DFT results

At the DFT-r2SCAN level, scheelite-type lanthanum orthoarsenate shows an electron band mass of 1.14 m_e.